Computed values

LiMg2Tl (Fm-3m); PBEsol with the coupling to phonons; linear specific heat coefficient: 4.15 mJ/(mol K²)
PtCu2Be3 (No. 160); PBEsol with the coupling to phonons; linear specific heat coefficient: 6.89 mJ/(mol K²)
ReTc (No. 51); PBEsol with the coupling to phonons; linear specific heat coefficient: 7.22 mJ/(mol K²)
Li2ScIn (No. 225); PBEsol with the coupling to phonons; linear specific heat coefficient: 3.45 mJ/(mol K²)
C15 HfW2 (Fd-3m); PBEsol with the coupling to phonons; linear specific heat coefficient: 3.51 mJ/(mol K²)
PdPt7 (No. 225); PBEsol with the coupling to phonons; linear specific heat coefficient: 55.45 mJ/(mol K²)
La2Cu2In (No. 127); PBEsol with the coupling to phonons; linear specific heat coefficient: 13.53 mJ/(mol K²)
TiNb2Cd (No. 216); PBEsol with the coupling to phonons; linear specific heat coefficient: 19.77 mJ/(mol K²)
B1 ScSe; PBEsol with the coupling to phonons; linear specific heat coefficient: 5.42 mJ/(mol K²)
LiRh2P (No. 225); PBEsol with the coupling to phonons; linear specific heat coefficient: 3.79 mJ/(mol K²)
PtMoS (No. 129); PBEsol with the coupling to phonons; linear specific heat coefficient: 5.10 mJ/(mol K²)
B2 LuHg; PBEsol with the coupling to phonons; linear specific heat coefficient: 4.07 mJ/(mol K²)